With HSE06, we obtain for Ba on Ti's site in cubic SrTiO3 (Pm-3m) a nearest-neighbour distance d_NN of Ba (neighbour: O), charge 0 of 2.34 angstrom, a distance of the Ba atom from the lattice site, charge 0 of 0.71 angstrom, a nearest-neighbour distance d_NN of Ba (neighbour: O), charge -2 of 2.31 angstrom and a distance of the Ba atom from the lattice site, charge -2 of 0.49 angstrom.